Computed values

intermetallic CaTa2Ir2 in I4/mmm, tetragonal by r2SCAN -> theoretical bandgap energy 0.00 eV